First-principles data

Within r²SCAN, Cu4Ag2Au5 (C2/m) is found to have a nearest neighbours (Cu–Au) of 2.65 Å, a nearest neighbours (Cu–Cu) of 2.68 Å and a nearest neighbours (Cu–Ag) of 2.69 Å.